Computed values

F1 P1 Ru1 Sr1 (1 0 1) (No. 129), 14.5-Å-thick slab | SG4 | electron work function: 3.80 eV
Mg4Pt5Al (P4/mmm), (110) surface, 8.3 Å film | HSE06 | electron work function: 4.20 eV